Computed values

V_O near the a-Al2O3/a-In3GaZn2O8 interface, 4.2 Å into the amorphous In3GaZn2O8 from interface 2, at a site bonded to 3 In / HSE06 (remark: one site in one model; one charge is only metastable; the defect moves or rebonds away from this site; not converged with the cell's size; a lower structure may be missing; this method missed its lab check) / transition level above valence band of amorphous In3GaZn2O8 (+2/+1): 3.61 eV / transition level below conduction band of amorphous In3GaZn2O8 (+2/+1): -1.35 eV / transition level above valence band of amorphous Al2O3 (+2/+1): 4.10 eV / transition level below conduction band of amorphous Al2O3 (+2/+1): 1.34 eV
t-HfO2:Ga (P42/nmc) with 18.8% Ga on the cation sublattice and 4.69% charge-compensating V_O on the O sublattice, stress-free, one quasi-random Hf26Ga6O61 cell / r²SCAN+rVV10 (remark: the tetragonal cell is distorted, and is tetragonal only on average) / mean Bader charge of Ga: 2.00 e / mean Bader charge of Hf: 2.72 e / mean Bader charge of O: -1.36 e
(10-10)-oriented hexagonal Ti5Si3 surface (P6_3/mcm, hexagonal), outer planes as cut: Si2/Si2/Ti2/Ti2 at depths of 0.0/1.4/1.8/2.3 Å / optB88-vdW//rev-vdW-DF2 (remark: not checked against measurements) / work function: 5.22 eV [measured: Ti5Si3 (P63/mcm): work function = 3.71 eV]
Cu(111) (clean surface), reaction CoCp2 → C10H9Co* + H* (by C-H scission; CoCp2 = bis(cyclopentadienyl)cobalt) at a full inhibitor layer of acetic acid (bound by AcOH → C2H3O2* + ½ H2; 6.7 per nm²), less one molecule per cell,, 1.48 nm² cell, gas at 10 Pa / transition-state theory on rev-vdW-DF2//r²SCAN+rVV10 (remark: not checked against measurements; assumes that the H is carried off; the inhibitors move aside, over an unknown barrier; with estimated vibrations) / log10 of the net rate per site in s⁻¹, ignoring competing reactions (150 °C): -17.2 / log10 of the net rate per site in s⁻¹, ignoring competing reactions (250 °C): -14.2 / log10 of the net rate per site in s⁻¹, ignoring competing reactions (350 °C): -12.1
3-hexyne adsorbed on hydroxylated anatase TiO2(001), with 4.7 terminal OH per nm², coverage 0.78 per nm², intact / HSE06-D3//r²SCAN+rVV10 (remark: not checked against measurements; the real surface's reconstruction is left out) / adsorption energy (negative if bound): -0.83 eV
a-In–Ga–Zn–O with cation ratio In:Ga:Zn = 5:1:3, O atom (bonded to 3 In and 1 Zn; 3.55 Å from the defect) at interstitial H (charge -1; as a hydroxyl; nearest metals Zn at 2.6 Å, In at 2.8 Å, In at 2.9 Å, In at 3.1 Å and In at 3.1 Å) / r²SCAN (remark: such values missed their lab check; a learned potential made the glass; metals trap two of the electrons, and in HSE06 such forms are almost never as stable as charge +1; includes a lasting rearrangement of the glass; the sign means little, as η is near 1) / quadrupole coupling C_Q of ¹⁷O: 2.54 MHz / field-gradient asymmetry η: 0.99
nitrogen incorporated in place of oxygen in an amorphous oxide of In, Ga and Zn in the atomic ratio 2:1:3, charge -1, as a nitride ion, with N bonded to Zn at 1.93 Å, Zn at 2.00 Å, In at 2.13 Å, In at 2.16 Å / r²SCAN (remark: a learned potential made the glass) / highest harmonic wavenumber of the defect's atoms, with the host held: 646 cm-1 / Bader charge of that N: -1.53 e
monoclinic Ga2O3, Co(Ga), charge +1, spin 1/2, on the Ga site with 6 O at a mean 2.00 Å, about Cs symmetry, nucleus: Ga with 4 O at 1.82 to 1.90 Å, 3.3 Å from the atom with the most spin / r²SCAN on HSE06 geometries / quadrupole coupling eQVzz/h of ⁶⁹Ga: 17.2 MHz / net spin on the atom (in its Voronoi cell): 0.002 electrons
tetragonal (P42/nmc) HfO2 with Y on 6.25% of the cation sites and Ta on 6.25% of the cation sites, clamped to the polar phase's (001) plane at -2% biaxial strain, in its own lowest orientation, one quasi-random Hf28Y2Ta2O64 cell / r²SCAN+rVV10 (remark: the tetragonal cell is distorted, and is tetragonal only on average) / effective coordination number of O: 3.2 / mean bond length of O: 2.111 Å
hafnon (HfSiO4), (V(O)–B(Si)) defect complex, in its lowest form at each charge / HSE06 (remark: the supercell may bias an open shell's anisotropy; not checked against measurements) / lowest principal value of the elastic dipole (positive if it expands the crystal) (charge 0): -12.3 eV / middle principal value of the elastic dipole (positive if it expands the crystal) (charge 0): -7.8 eV / highest principal value of the elastic dipole (positive if it expands the crystal) (charge 0): -3.2 eV
an adlayer of Cp on Mo(111), 1.55 nm² cell / rev-vdW-DF2 (remark: not checked against measurements; at best metastable in rev-vdW-DF2; a forced packing, past saturation) / mean formation energy per adsorbate (5.8 per nm², against CH4(g) and H2(g)): 5.31 eV
near-interface Ga dangling bond with three N back-bonds at Al2O3/Al0.25Ga0.75N(0001), 0.9 Å into the Al0.25Ga0.75N from interface 1, the Ga face, (0001), of Al0.25Ga0.75N against Al2O3, total charge 0, reaction: Ga• + H2O → Ga-OH + H / HISS (remark: one path at one site in one model; the released atom ends up bonded, not free; not checked against measurements) / reverse barrier: 0.51 eV
the gas-phase reaction SiH2(NMe2)2 + NH3 → SiH(NH2)(NMe2)2 + H2 / CCSD(T)//PBE0-D3(BJ) / reaction enthalpy at 298 K: -58.7 kJ/mol
monoclinic ZrO2, space group P21/c, with Mg on 3.12% and Ta on 6.25% of cation sites, stress-free, one quasi-random Zr29Ta2MgO64 cell / r²SCAN+rVV10 (remark: not checked against measurements) / Hill bulk modulus: 167 GPa / Hill shear modulus: 92 GPa
COOH(ads) → CO(ads) + OH(ads) on TaSi2(10-12) with Si termination / optB88-vdW//rev-vdW-DF2 (remark: not checked against measurements) / reaction energy (each species adsorbed separately): -0.95 eV
SiHMe3 adsorbed on amorphous SiO2 with 4.1 OH per nm², coverage 0.69 per nm², intact / ωB97M-V//r²SCAN+rVV10 (remark: the same calculation in r2SCAN+rVV10 missed its lab check; one small patch, and a learned potential made the glass; the surface is metastable, as it has a lower form) / adsorption energy (negative if bound): -0.70 eV
O-site vacancy in amorphous quaternary In–Ga–Zn–O, In:Ga:Zn = 1:4:1, Fermi level at the conduction band minimum, against ½O2 / HSE06 (remark: a learned potential made the glass; not checked against measurements; some of its traps are shallow in r2SCAN, and may ionise in a larger cell) / standard deviation over sites of the formation energy (charge 0): 0.37 eV
amorphous InGaZnO4 cooled from the melt at 270 K/ps, Zn atom (bonded to 4 O; 3.33 Å from the defect) at interstitial H (charge +1; as a hydroxyl; nearest metals In at 2.4 Å, In at 2.6 Å, Zn at 2.8 Å, Zn at 2.8 Å and Ga at 2.8 Å) / r²SCAN (remark: not checked against measurements; a learned potential made the glass; without the cell's charged background, about 0.2 eV higher per unit of positive charge; with the core hole its sign may differ) / initial-state Zn 1s binding-energy shift (relative to its element's mean in the defect-free film): 0.46 eV / initial-state Zn 1s binding-energy shift (relative to the same atom without the defect): 0.17 eV
amorphous Si2N2O, reaction Si-N + H2 → Si-H + H-N of one molecule with one Si-N bond, at one 1.88 Å bond picked for a low transition state and for a low product, with the attacked Si bonded to 4 N, and the leaving N to 3 Si at angles of 89° and 156° to the bond / r²SCAN+rVV10 (remark: not checked against measurements; a learned potential made the glass) / energy of the molecule beside the bond before it reacts (relative to the free gas and the empty glass): 0.53 eV
gas-phase reaction RhF3 → RhF2 + F / a collision-limit estimate on ωB97M-V//PBE0-D3(BJ) with Lindemann falloff (remark: not checked against measurements; unsure, as CCSD(T) disagrees) / log10 of an upper bound on the rate constant in s⁻¹ (300 °C, in 100 Pa of N2): -8.8
ferroelectric orthorhombic phase of HfO2 with 12.5% Si on cation sites, the dopants filling neighbouring cation layers perpendicular to [100] one after another, stress-free, Hf28Si4O64 cell, lowest unconstrained path found for polarization reversal in 32 formula units / HSE06 on r²SCAN+rVV10 geometries (remark: the saddle is unconfirmed) / theoretical band gap (at the transition state): 5.81 eV
aqueous [Cu(SO4)(H2O)5] complex, octahedral, doublet, ligand bound by 1 sulfuryl O; ligand, in any protonation state: sulfate / ωB97M-V/SMD//B3LYP-D4 with no outer waters / HOMO energy: -9.974 eV / LUMO energy (may be a diffuse state): -0.753 eV / continuum solvation energy: -327.4 kJ/mol / dipole moment: 27.13 D
gas-phase reaction Co(tmeda)Cl2 → Co(CH3N(CH2)CH2CH2N(CH3)CH3)Cl + HCl, tmeda: tetramethylethylenediamine / CCSD(T)//ωB97M-V (remark: the same calculation in ωB97M-V missed its lab check on main-group barriers; the saddle lies below the separated products; a bond opens before this saddle, over an unknown barrier) / activation enthalpy at 298 K (one step): 233.4 kJ/mol
gaseous Ir(MeCp)(CO)⁺, cation of: carbonyl(methylcyclopentadienyl)iridium / ωB97M-V//ωB97X-D3(BJ) / ground-state spin multiplicity: 2